{"formula": "an O vacancy near the interface of Hf0.5Zr0.5O2/SiO2 on Si(001)", "case": "2.6 Å into the amorphous SiO2 from interface 4, the lower (001) face of Si against SiO2, at a site bonded to 2 Si", "xc": "HSE06", "remark": "one site in one model; a metastable level; includes a wider rearrangement of the stack; not converged with the cell's size; this method missed its lab check; includes rebonding", "ΔQ = (Σ m_i ΔR_i²)^½ between charge states +2 and +1 [amu^½ Å]": 17.1}